Relaxed structures from a DFT study of Cd on Zr's site in HfZrO4 (P21)

They can include metastable forms and reference structures, such as a clean host or a free molecule. Learned potentials proposed many of the starting structures, and made any amorphous part.

A periodic cell (CdHf16O64Zr15, charge -2), relaxed in r2SCAN with forces of up to 0.12 eV/Å left:
96
Lattice="-0.0046 0 10.5321 10.0993 0 5.2652 -0.0023 10.1551 5.266" pbc="T T T"
O 2.157 0.43 1.91
Cd 1.24 2.506 2.479
O 3.015 3.299 3.395
O 5.244 1.284 3.884
O 0.193 6.381 3.853
O 0.131 1.242 3.961
O 0.075 3.898 4.167
O 2.861 0.736 4.579
O 7.878 0.738 4.552
O 2.855 5.817 4.572
Hf 3.88 2.56 5.084
Hf 1.147 0.042 5.426
Hf 6.218 0.013 5.444
Hf 1.165 5.085 5.429
O 2.15 8.255 5.906
O 7.219 3.245 5.955
O 2.184 3.271 5.957
O 9.822 1.198 6.424
O 4.843 1.268 6.484
O 4.854 6.348 6.46
O 4.861 3.818 6.663
O 2.14 0.703 7.19
O 7.191 0.69 7.198
O 2.143 5.766 7.204
O 7.209 5.774 7.199
Zr 6.226 2.542 7.73
Zr 1.184 2.562 7.746
Zr 1.189 7.634 7.721
Zr 6.234 7.617 7.732
Zr 3.855 0.025 8.068
Zr 8.939 0.035 8.065
Zr 3.859 5.091 8.066
Zr 8.951 5.062 8.056
Zr 3.862 10.15 8.083
O 2.929 3.23 8.568
O 7.921 3.233 8.604
O 2.918 8.273 8.596
O 7.936 8.332 8.598
O 0.177 1.29 9.141
O 5.229 1.27 9.134
O 0.171 6.362 9.122
O 5.232 6.35 9.12
O 0.227 3.822 9.306
O 5.249 3.821 9.337
O 0.205 8.885 9.32
O 5.248 8.886 9.34
O 7.858 0.739 9.83
O 2.83 0.763 9.834
O 2.846 5.832 9.822
O 7.886 5.846 9.826
Hf 8.925 2.544 10.371
Hf 3.874 2.561 10.371
Hf 3.865 7.613 10.365
Hf 8.921 7.618 10.354
Hf 6.2 0.009 10.703
Hf 1.165 5.083 10.724
Hf 6.23 5.087 10.7
O 7.256 3.295 11.246
O 2.277 3.402 11.153
O 2.19 8.374 11.214
O 7.238 8.353 11.222
O 4.831 1.282 11.747
O 9.891 6.342 11.724
O 4.869 6.358 11.711
O 9.878 1.295 11.776
O 4.906 3.824 11.943
O 4.856 8.892 11.941
O 9.892 8.857 11.93
O 9.924 3.816 11.969
O 7.186 0.706 12.452
O 2.163 5.843 12.452
O 7.212 5.793 12.461
Zr 6.236 2.558 13.019
Zr 6.228 7.631 12.997
Zr 1.167 7.66 12.983
Zr 8.904 0.037 13.344
Zr 3.842 5.064 13.333
Zr 8.926 5.088 13.328
O 7.96 3.245 13.878
O 2.887 8.341 13.868
O 7.937 8.325 13.871
O 5.225 6.356 14.388
O 5.315 3.824 14.601
O 0.172 8.907 14.583
O 5.236 8.895 14.595
O 7.901 5.822 15.106
Hf 3.867 7.608 15.617
Hf 8.925 7.632 15.619
Hf 8.95 2.562 15.65
Hf 6.231 5.077 15.975
Hf 1.15 10.148 15.979
O 7.236 8.351 16.489
O 9.906 6.403 17.007
O 9.805 3.886 17.091
O 4.851 8.879 17.197
O 9.898 8.925 17.182

A periodic cell (CdHf16O64Zr15), relaxed in r2SCAN with forces of up to 0.42 eV/Å left:
96
Lattice="-0.0046 0 10.5321 10.0993 0 5.2652 -0.0023 10.1551 5.266" pbc="T T T"
O 2.133 0.429 1.923
Cd 0.978 2.409 2.587
O 5.241 1.283 3.908
O 0.204 6.381 3.855
O 0.072 1.17 4.029
O 0.091 3.887 4.188
O 2.818 0.836 4.526
O 2.856 5.769 4.489
O 7.888 0.746 4.551
Hf 3.938 2.453 5.24
Hf 1.143 0.034 5.447
Hf 1.175 5.105 5.432
O 7.184 3.224 5.928
O 2.222 3.284 5.879
O 2.153 8.234 5.908
O 9.803 1.19 6.424
O 4.873 1.239 6.514
O 4.847 6.313 6.459
O 4.867 3.774 6.721
O 7.191 0.666 7.207
O 2.193 0.76 7.172
O 7.193 5.744 7.182
O 2.163 5.764 7.197
Zr 1.19 7.638 7.727
Zr 6.238 7.598 7.744
Zr 6.288 2.53 7.754
Zr 1.183 2.562 7.764
Zr 3.861 5.093 8.093
Zr 8.949 5.072 8.069
Zr 3.848 10.147 8.072
O 7.98 3.217 8.587
O 2.911 8.29 8.612
O 7.932 8.331 8.608
O 2.885 3.268 8.711
O 0.184 1.301 9.142
O 5.232 1.26 9.141
O 5.229 6.342 9.139
O 0.17 6.351 9.145
O 5.31 3.804 9.324
O 0.209 8.857 9.334
O 5.237 8.885 9.345
O 0.245 3.814 9.35
O 7.828 0.746 9.84
O 2.839 0.782 9.849
O 2.832 5.839 9.829
O 7.911 5.841 9.81
Hf 4.014 2.516 10.332
Hf 8.927 2.534 10.41
Hf 3.851 7.63 10.364
Hf 8.941 7.619 10.36
Hf 6.266 5.098 10.7
Hf 1.097 5.171 10.719
Hf 6.251 10.133 10.702
O 7.252 8.346 11.227
O 2.208 8.428 11.234
O 7.288 3.304 11.256
O 2.454 3.465 11.385
O 9.896 6.342 11.739
O 4.874 6.38 11.725
O 4.851 1.272 11.76
O 9.895 1.298 11.807
O 4.996 3.863 11.912
O 9.897 8.851 11.937
O 9.951 3.812 12.002
O 4.867 8.891 11.952
O 2.164 5.921 12.395
O 7.193 0.727 12.466
O 7.224 5.818 12.453
O 2.817 3.373 12.865
Zr 6.228 2.549 13.022
Zr 1.162 7.679 12.999
Zr 6.245 7.652 13.005
Zr 3.896 5.204 13.217
Zr 8.915 5.095 13.334
Zr 8.915 10.15 13.345
Zr 8.905 0.034 13.353
Zr 3.852 10.141 13.36
O 7.9 3.293 13.913
O 2.893 8.332 13.88
O 7.939 8.326 13.89
O 5.27 6.349 14.393
O 4.986 3.799 14.582
O 0.178 8.914 14.59
O 5.231 8.882 14.616
O 7.891 5.812 15.119
Hf 8.947 2.559 15.65
Hf 3.869 7.58 15.632
Hf 8.909 7.635 15.629
Hf 6.205 5.047 15.967
Hf 1.161 10.144 15.993
Hf 6.216 10.128 15.994
O 7.238 8.352 16.514
O 9.888 6.419 17.02
O 9.846 3.892 17.091
O 4.844 8.854 17.214
O 9.9 8.932 17.19

A periodic cell (CdHf16O64Zr15, charge +2, atomic moments summing to 1.8 μB), relaxed in r2SCAN with forces of up to 0.99 eV/Å left:
96
Lattice="-0.0046 0 10.5321 10.0993 0 5.2652 -0.0023 10.1551 5.266" pbc="T T T"
Cd 0.92 2.637 2.429
O 2.985 3.015 3.215
O 0.165 1.206 3.923
O 5.306 1.268 3.934
O 0.171 6.356 3.861
O 0.098 3.877 4.133
O 2.823 5.786 4.511
O 2.882 0.693 4.554
O 7.945 0.682 4.582
Hf 3.917 2.455 5.231
Hf 1.159 0.008 5.426
Hf 1.135 5.093 5.424
O 7.151 3.192 5.913
O 2.204 3.273 5.917
O 2.238 8.496 6.049
O 9.999 1.189 6.407
O 4.867 1.225 6.519
O 4.838 6.305 6.455
O 4.828 3.765 6.726
O 2.18 0.736 7.2
O 7.241 0.708 7.203
O 7.174 5.724 7.176
O 2.17 5.825 7.15
Zr 1.111 2.543 7.7
Zr 1.182 7.617 7.741
Zr 6.258 7.556 7.732
Zr 6.24 2.53 7.765
Zr 8.946 0.002 8.08
Zr 3.859 5.108 8.073
Zr 8.913 5.08 8.056
Zr 4.038 10.097 8.172
O 7.943 3.233 8.587
O 7.93 8.297 8.597
O 2.876 8.411 8.625
O 2.852 3.237 8.669
O 5.191 1.245 9.137
O 0.154 1.257 9.073
O 5.201 6.349 9.136
O 0.123 6.351 9.103
O 0.172 3.808 9.256
O 0.209 8.857 9.322
O 5.227 3.803 9.351
O 5.264 8.89 9.357
O 7.873 0.74 9.827
O 7.855 5.828 9.811
O 2.776 5.914 9.765
O 2.808 0.747 10.012
Hf 3.94 2.487 10.41
Hf 8.914 2.532 10.358
Hf 3.842 7.626 10.365
Hf 8.881 7.582 10.355
Hf 1.072 5.152 10.623
Hf 6.208 5.074 10.695
Hf 6.28 10.149 10.755
O 2.196 3.414 10.907
O 7.231 3.286 11.239
O 7.234 8.335 11.245
O 2.199 8.354 11.262
O 4.943 1.206 11.739
O 9.896 1.277 11.735
O 9.881 6.345 11.73
O 4.816 6.351 11.731
O 9.893 3.808 11.93
O 9.92 8.862 11.915
O 4.836 3.801 11.953
O 4.859 8.88 11.978
O 2.127 5.717 12.417
O 7.206 0.718 12.461
O 7.162 5.783 12.45
O 3.1 1.975 12.789
Zr 6.244 2.545 12.999
Zr 1.159 7.6 12.971
Zr 6.234 7.629 13.019
Zr 8.88 5.085 13.305
Zr 3.899 5.188 13.282
Zr 3.842 10.124 13.362
O 7.9 3.257 13.894
O 2.831 8.33 13.937
O 7.921 8.352 13.888
O 5.219 6.356 14.396
O 0.15 8.85 14.543
O 5.095 3.801 14.604
O 5.204 8.862 14.637
O 7.858 5.817 15.089
Hf 8.905 2.537 15.605
Hf 8.907 7.619 15.614
Hf 3.853 7.601 15.666
Hf 1.053 10.067 15.813
Hf 6.207 5.032 15.961
Hf 6.254 10.097 15.954
O 7.256 8.342 16.514
O 9.721 3.911 17.009
O 9.88 6.4 17.004
O 4.887 8.834 17.243
O 9.917 8.902 17.176
Zr 8.879 10.142 18.552

A periodic cell (CdHf16O64Zr15, charge -1, atomic moments summing to 0.9 μB), relaxed in r2SCAN with forces of up to 0.19 eV/Å left:
96
Lattice="-0.0046 0 10.5321 10.0993 0 5.2652 -0.0023 10.1551 5.266" pbc="T T T"
O 2.162 0.401 1.91
Cd 1.252 2.476 2.448
O 3.018 3.256 3.344
O 0.142 1.258 3.947
O 5.263 1.279 3.894
O 0.193 6.381 3.859
O 0.09 3.896 4.157
O 2.864 0.73 4.578
O 7.913 0.732 4.586
O 2.855 5.803 4.563
Hf 3.879 2.541 5.105
Hf 1.157 0.036 5.433
Hf 6.221 0.008 5.446
Hf 1.157 5.096 5.43
O 7.203 3.249 5.946
O 2.148 8.249 5.899
O 2.183 3.273 5.957
O 9.862 1.242 6.449
O 4.842 1.268 6.486
O 4.853 6.345 6.461
O 4.849 3.814 6.672
O 2.146 0.711 7.195
O 7.193 0.695 7.202
O 2.141 5.772 7.208
O 7.206 5.769 7.194
Zr 6.229 2.548 7.731
Zr 1.172 2.563 7.739
Zr 1.186 7.648 7.718
Zr 6.239 7.613 7.737
Zr 3.861 0.016 8.07
Zr 8.93 0.033 8.075
Zr 3.857 5.098 8.066
Zr 8.953 5.063 8.061
Zr 3.875 10.143 8.088
O 2.91 3.235 8.601
O 7.927 3.235 8.603
O 2.918 8.267 8.599
O 7.936 8.339 8.602
O 0.18 1.296 9.143
O 5.238 1.272 9.139
O 0.173 6.37 9.128
O 5.226 6.351 9.124
O 0.216 3.831 9.298
O 5.253 3.82 9.329
O 0.204 8.895 9.322
O 5.248 8.883 9.342
O 7.878 0.734 9.843
O 2.848 0.75 9.837
O 2.842 5.82 9.831
O 7.884 5.849 9.824
Hf 3.905 2.549 10.366
Hf 8.926 2.559 10.372
Hf 3.865 7.612 10.367
Hf 8.921 7.626 10.352
Hf 6.21 0 10.71
Hf 1.137 5.102 10.71
Hf 6.229 5.09 10.697
O 2.245 3.364 11.14
O 7.246 3.292 11.242
O 2.19 8.372 11.219
O 7.238 8.351 11.226
O 4.859 6.357 11.72
O 9.886 6.356 11.732
O 4.836 1.276 11.752
O 9.886 1.298 11.768
O 4.886 3.822 11.931
O 4.862 8.893 11.941
O 9.886 8.883 11.918
O 9.912 3.822 11.963
O 2.15 5.82 12.447
O 7.191 0.711 12.466
O 7.202 5.792 12.458
Zr 6.223 2.559 13.011
Zr 6.231 7.632 12.997
Zr 1.167 7.657 12.988
Zr 8.913 0.035 13.341
Zr 3.845 5.091 13.318
Zr 8.92 5.102 13.327
O 7.937 3.259 13.885
O 2.893 8.331 13.865
O 7.94 8.332 13.872
O 5.223 6.353 14.386
O 5.257 3.819 14.602
O 0.182 8.906 14.577
O 5.24 8.893 14.599
O 7.896 5.83 15.104
Hf 8.94 2.581 15.637
Hf 3.871 7.602 15.617
Hf 8.924 7.64 15.622
Hf 6.227 5.078 15.974
Hf 1.171 10.14 15.966
O 7.239 8.355 16.495
O 9.902 6.407 17.009
O 9.797 3.893 17.079
O 4.856 8.874 17.2
O 9.903 8.927 17.186

A periodic cell (CdHf16O64Zr15, charge +1, atomic moments summing to 0.9 μB), relaxed in r2SCAN with forces of up to 0.17 eV/Å left:
96
Lattice="-0.0046 0 10.5321 10.0993 0 5.2652 -0.0023 10.1551 5.266" pbc="T T T"
Cd 0.927 2.679 2.405
O 3.008 2.947 3.241
O 0.181 1.211 3.916
O 5.32 1.259 3.94
O 0.169 6.362 3.858
O 0.093 3.883 4.117
O 2.824 5.788 4.51
O 2.9 0.661 4.583
O 7.944 0.669 4.573
Hf 3.931 2.454 5.235
Hf 1.161 0.013 5.427
Hf 1.138 5.09 5.415
O 7.14 3.17 5.905
O 2.206 3.271 5.859
O 2.243 8.509 6.054
O 9.99 1.186 6.405
O 4.841 6.304 6.435
O 4.87 1.221 6.528
O 4.857 3.773 6.704
O 2.17 5.825 7.142
O 2.171 0.72 7.206
O 7.246 0.704 7.203
O 7.17 5.722 7.165
Zr 1.163 2.554 7.717
Zr 6.258 7.548 7.72
Zr 1.175 7.608 7.743
Zr 6.228 2.523 7.78
Zr 8.907 5.087 8.046
Zr 8.955 0.006 8.083
Zr 3.85 5.07 8.064
Zr 4.047 10.082 8.184
O 2.896 3.226 8.566
O 7.935 3.234 8.587
O 7.928 8.292 8.586
O 2.879 8.394 8.623
O 5.185 1.24 9.14
O 0.151 1.257 9.068
O 0.124 6.34 9.096
O 5.199 6.341 9.12
O 0.188 3.795 9.259
O 0.211 8.854 9.323
O 5.214 3.801 9.362
O 5.266 8.879 9.367
O 7.874 0.747 9.826
O 7.85 5.833 9.803
O 2.782 5.899 9.768
O 2.774 0.784 10.011
Hf 8.878 7.577 10.349
Hf 8.926 2.533 10.358
Hf 3.803 2.559 10.408
Hf 3.836 7.609 10.364
Hf 1.115 5.095 10.665
Hf 6.209 5.065 10.691
Hf 6.285 10.147 10.76
O 2.194 3.47 11.133
O 7.25 3.292 11.241
O 7.234 8.333 11.241
O 2.203 8.363 11.258
O 4.908 1.237 11.725
O 9.894 1.28 11.734
O 4.821 6.345 11.721
O 9.883 6.344 11.72
O 9.924 3.81 11.929
O 9.92 8.859 11.921
O 4.857 3.811 11.961
O 4.865 8.876 11.993
O 2.141 5.812 12.441
O 7.176 5.785 12.444
O 7.19 0.715 12.454
O 3.129 1.925 12.869
Zr 6.23 2.545 12.986
Zr 1.156 7.621 12.967
Zr 6.244 7.621 13.022
Zr 8.895 5.074 13.306
Zr 3.888 5.178 13.261
Zr 3.85 10.134 13.369
O 7.9 3.254 13.887
O 7.928 8.352 13.88
O 2.822 8.354 13.95
O 5.203 6.352 14.37
O 0.134 8.857 14.546
O 5.094 3.801 14.597
O 5.203 8.858 14.647
O 7.851 5.818 15.08
Hf 8.901 2.536 15.602
Hf 8.909 7.607 15.612
Hf 3.848 7.599 15.659
Hf 1.041 10.077 15.819
Hf 6.204 5.017 15.948
Hf 6.232 10.125 15.953
O 7.255 8.347 16.5
O 9.657 3.92 16.997
O 9.885 6.397 17.006
O 4.893 8.839 17.244
O 9.912 8.908 17.17
Zr 8.875 10.152 18.542

A periodic cell (CdHf16O64Zr15, charge +1, atomic moments summing to 0.9 μB), relaxed in r2SCAN with forces of up to 0.26 eV/Å left:
96
Lattice="-0.0046 0 10.5321 10.0993 0 5.2652 -0.0023 10.1551 5.266" pbc="T T T"
Cd 1.2 2.567 2.5
O 2.999 3.279 3.357
O 0.152 1.249 3.91
O 5.285 1.268 3.936
O 0.197 6.389 3.88
O 0.098 3.893 4.158
O 2.808 0.725 4.405
O 7.938 0.701 4.596
O 2.838 5.897 4.581
Hf 3.88 2.534 5.112
Hf 1.148 0.036 5.437
Hf 1.163 5.105 5.44
Hf 6.251 0.016 5.485
O 7.18 3.215 5.956
O 2.194 3.296 5.966
O 2.263 8.575 6.039
O 4.824 1.252 6.492
O 9.965 1.274 6.455
O 4.885 6.318 6.462
O 4.833 3.798 6.69
O 2.195 9.758 6.963
O 2.168 0.743 7.149
O 7.207 0.705 7.213
O 7.217 5.75 7.196
O 2.166 5.852 7.185
Zr 1.163 2.58 7.717
Zr 6.274 7.555 7.743
Zr 6.213 2.548 7.755
Zr 1.151 7.655 7.801
Zr 3.844 0.006 8.075
Zr 8.93 0.023 8.061
Zr 3.847 5.11 8.08
Zr 8.958 5.064 8.079
Zr 4.022 10.04 8.178
O 7.916 3.244 8.608
O 2.873 3.269 8.642
O 2.978 8.159 8.643
O 7.943 8.32 8.597
O 0.117 1.309 9.074
O 5.237 6.332 9.145
O 0.186 6.366 9.147
O 5.199 1.258 9.168
O 0.203 3.821 9.305
O 5.245 3.805 9.335
O 0.219 8.892 9.325
O 5.273 8.877 9.356
O 7.876 0.724 9.839
O 2.766 0.797 9.845
O 7.887 5.837 9.836
O 2.85 5.767 9.876
Hf 3.899 2.543 10.37
Hf 8.913 2.555 10.356
Hf 3.863 7.566 10.409
Hf 8.908 7.612 10.362
Hf 1.004 0.074 10.524
Hf 6.212 0.006 10.717
Hf 1.116 5.086 10.719
Hf 6.228 5.069 10.701
O 2.196 3.296 11.186
O 7.23 8.346 11.231
O 7.227 3.261 11.251
O 2.215 8.391 11.257
O 9.877 1.293 11.738
O 4.751 1.239 11.806
O 4.871 6.331 11.753
O 9.918 6.376 11.753
O 4.858 3.808 11.935
O 9.882 8.884 11.871
O 9.904 3.828 11.961
O 4.86 8.879 11.963
O 7.14 0.717 12.472
O 2.151 5.806 12.46
O 7.212 5.783 12.458
Zr 6.204 2.572 13.019
Zr 1.175 7.641 12.983
Zr 6.263 7.626 12.986
Zr 8.855 0.018 13.288
Zr 3.846 5.098 13.328
Zr 8.915 5.098 13.336
O 7.907 3.273 13.905
O 7.977 8.317 13.863
O 2.861 8.359 13.968
O 5.243 6.356 14.407
O 0.166 8.9 14.543
O 5.224 3.816 14.613
O 5.28 8.888 14.589
O 7.903 5.824 15.117
Hf 8.911 2.585 15.641
Hf 4.014 7.583 15.592
Hf 8.918 7.632 15.636
Hf 6.248 5.037 15.985
O 7.255 8.37 16.505
O 9.913 6.41 17.021
O 9.768 3.898 17.078
O 4.887 8.83 17.196
O 9.913 8.925 17.178

A periodic cell (CdHf16O64Zr15), relaxed in r2SCAN with forces of up to 0.38 eV/Å left:
96
Lattice="-0.0046 0 10.5321 10.0993 0 5.2652 -0.0023 10.1551 5.266" pbc="T T T"
Cd 1.188 2.594 2.534
O 2.998 3.314 3.41
O 0.135 1.233 3.927
O 5.283 1.276 3.937
O 0.198 6.386 3.877
O 0.077 3.898 4.171
O 2.807 0.725 4.408
O 7.923 0.699 4.584
O 2.837 5.908 4.59
Hf 3.885 2.561 5.095
Hf 1.138 0.042 5.433
Hf 1.166 5.098 5.438
Hf 6.243 0.021 5.485
O 7.191 3.212 5.963
O 2.19 3.294 5.959
O 2.263 8.568 6.036
O 9.934 1.252 6.442
O 4.823 1.254 6.496
O 4.886 6.32 6.461
O 4.848 3.806 6.673
O 2.195 9.755 6.964
O 2.161 0.731 7.147
O 7.206 0.7 7.213
O 7.222 5.755 7.199
O 2.168 5.85 7.185
Zr 1.183 2.582 7.722
Zr 6.268 7.559 7.737
Zr 6.204 2.545 7.758
Zr 1.15 7.647 7.803
Zr 3.841 0.015 8.079
Zr 8.933 0.019 8.064
Zr 3.847 5.099 8.078
Zr 8.956 5.067 8.077
Zr 4.014 10.052 8.178
O 7.91 3.237 8.611
O 2.9 3.258 8.587
O 2.977 8.163 8.639
O 7.94 8.316 8.594
O 0.117 1.308 9.071
O 5.241 6.336 9.14
O 0.188 6.36 9.143
O 5.192 1.258 9.166
O 0.212 3.818 9.304
O 5.241 3.807 9.338
O 0.218 8.882 9.328
O 5.274 8.879 9.355
O 7.857 0.724 9.836
O 2.756 0.801 9.842
O 7.886 5.838 9.839
O 2.858 5.775 9.864
Hf 8.907 2.544 10.362
Hf 3.846 2.568 10.38
Hf 3.865 7.566 10.407
Hf 8.907 7.607 10.361
Hf 0.995 0.071 10.527
Hf 6.195 0.018 10.713
Hf 1.153 5.054 10.734
Hf 6.225 5.067 10.7
O 2.22 3.332 11.19
O 7.229 8.347 11.226
O 2.212 8.39 11.249
O 7.233 3.263 11.254
O 9.868 1.291 11.748
O 4.882 6.334 11.743
O 9.919 6.369 11.748
O 4.742 1.245 11.805
O 4.874 3.814 11.941
O 9.883 8.872 11.875
O 9.913 3.826 11.964
O 4.857 8.881 11.964
O 7.136 0.711 12.468
O 2.167 5.831 12.461
O 7.221 5.78 12.458
Zr 6.207 2.575 13.021
Zr 1.178 7.644 12.977
Zr 6.261 7.621 12.982
Zr 8.852 0.021 13.291
Zr 3.84 5.069 13.344
Zr 8.925 5.088 13.338
O 7.926 3.258 13.896
O 7.975 8.307 13.863
O 2.861 8.361 13.969
O 5.244 6.357 14.405
O 0.158 8.897 14.545
O 5.283 3.824 14.609
O 5.281 8.89 14.583
O 7.911 5.817 15.119
Hf 8.921 2.579 15.644
Hf 4.013 7.583 15.59
Hf 8.922 7.623 15.639
Hf 6.252 5.039 15.983
O 7.25 8.366 16.497
O 9.92 6.403 17.022
O 9.756 3.901 17.081
O 4.88 8.835 17.193
O 9.908 8.924 17.175

A periodic cell (CdHf16O64Zr15, atomic moments summing to 1.8 μB), relaxed in r2SCAN with forces of up to 0.16 eV/Å left:
96
Lattice="-0.0046 0 10.5321 10.0993 0 5.2652 -0.0023 10.1551 5.266" pbc="T T T"
O 2.121 0.372 1.923
Cd 1.24 2.461 2.454
O 2.999 3.267 3.354
O 0.142 1.249 3.933
O 5.256 1.267 3.899
O 0.19 6.367 3.864
O 0.101 3.876 4.157
O 2.851 0.734 4.556
O 7.907 0.729 4.585
O 2.845 5.831 4.57
Hf 3.879 2.534 5.109
Hf 1.159 0.022 5.44
Hf 1.16 5.081 5.436
O 2.193 8.333 5.941
O 7.208 3.243 5.958
O 2.196 3.274 5.978
O 9.859 1.231 6.442
O 4.837 1.26 6.489
O 4.861 6.338 6.467
O 4.847 3.804 6.679
O 2.148 0.706 7.195
O 7.187 0.686 7.21
O 2.149 5.791 7.203
O 7.209 5.762 7.199
Zr 6.231 2.544 7.737
Zr 1.162 2.556 7.739
Zr 1.169 7.635 7.75
Zr 6.25 7.596 7.745
Zr 3.856 0.007 8.072
Zr 8.918 0.015 8.071
Zr 3.858 5.098 8.068
Zr 8.95 5.051 8.07
Zr 3.907 10.124 8.104
O 2.892 3.24 8.632
O 7.929 3.228 8.607
O 2.914 8.265 8.605
O 7.941 8.33 8.607
O 0.167 1.286 9.132
O 5.224 6.343 9.131
O 0.175 6.359 9.136
O 5.232 1.264 9.151
O 0.21 3.82 9.306
O 5.252 3.812 9.328
O 0.2 8.887 9.33
O 5.244 8.878 9.345
O 2.837 0.747 9.843
O 7.886 0.72 9.844
O 2.843 5.802 9.842
O 7.885 5.835 9.829
Hf 3.928 2.532 10.361
Hf 8.925 2.551 10.369
Hf 3.866 7.598 10.375
Hf 8.915 7.61 10.359
Hf 1.133 0 10.661
Hf 1.132 5.094 10.71
Hf 6.229 5.077 10.701
Hf 6.221 10.154 10.722
O 2.224 3.313 11.146
O 7.239 3.277 11.243
O 7.238 8.348 11.231
O 2.196 8.365 11.23
O 4.86 6.346 11.73
O 9.901 6.351 11.735
O 4.823 1.259 11.768
O 9.887 1.285 11.76
O 4.872 3.809 11.933
O 4.858 8.88 11.946
O 9.896 8.872 11.917
O 9.911 3.812 11.966
O 2.152 5.801 12.45
O 7.186 0.706 12.469
O 7.206 5.786 12.458
Zr 6.224 2.556 13.016
Zr 1.168 7.635 12.991
Zr 6.238 7.623 12.997
Zr 8.902 0.02 13.333
Zr 3.849 5.092 13.322
Zr 8.916 5.093 13.33
O 7.935 3.252 13.885
O 2.885 8.325 13.891
O 7.948 8.314 13.874
O 5.231 6.346 14.397
O 5.255 3.808 14.606
O 0.186 8.89 14.583
O 5.25 8.888 14.598
O 7.899 5.813 15.109
Hf 8.928 2.575 15.636
Hf 3.916 7.597 15.616
Hf 8.919 7.626 15.631
Hf 6.232 5.065 15.982
Hf 6.217 10.147 15.984
O 7.239 8.348 16.502
O 9.902 6.387 17.012
O 9.819 3.865 17.097
O 4.862 8.863 17.202
O 9.904 8.908 17.194
